Task: estimate the WC result for KNaO in P3m1 (remark: doubtful: it includes the strain energy of another functional's geometry).
Answer: ΔE_mix vs. P-3m1 Na2O and P-3m1 K2O -3.119 meV/atom